[r2SCAN] BaRh3Ga2 (#191): elastic constant (C11) = 195 GPa, elastic constant (C12) = 62.8 GPa, elastic constant (C13) = 105 GPa, elastic constant (C33) = 217 GPa, elastic constant (C44) = 67.1 GPa
[r2SCAN] thortveitite-type Sc2Ge2O7: elastic constant (C44) = 75.9 GPa, elastic constant (C55) = 70.1 GPa, elastic constant (C66) = 59.1 GPa, elastic constant (C15) = 5.2 GPa, elastic constant (C25) = 28.1 GPa, elastic constant (C35) = 7.4 GPa
[r²SCAN+U] Mg2Mn3O8 (#186): elastic constant (C11) = 325 GPa, elastic constant (C12) = 120 GPa, elastic constant (C13) = 95.7 GPa, elastic constant (C33) = 196 GPa, elastic constant (C44) = 53.6 GPa
[r2SCAN] FeCoGa2 (#123): elastic constant (C11) = 295 GPa, elastic constant (C12) = 56.6 GPa, elastic constant (C13) = 117 GPa, elastic constant (C33) = 283 GPa, elastic constant (C44) = 98.8 GPa, elastic constant (C66) = 3.2 GPa